Calculated properties

formula	space group	system	functional	HSE06 defect acceptor level above the VBM [eV]	deepest defect energy level above the VBM or below the CBM, whichever is closer (DFT-HSE06) [eV]	dopant donor ionisation energy from the conduction-band edge calculated with HSE06 [eV]
α-SrCN2	Pnma, no. 62	O_N	the study of a defect in HSE06 (with r2SCAN+rVV10's lattice and size correction)	3.15	1.74	1.74
monoclinic K2Sc2B2TeO10	P2_1/c, no. 14	Si_B	the study of a defect in HSE06 (on r2SCAN's structures)	3.72	1.45	1.45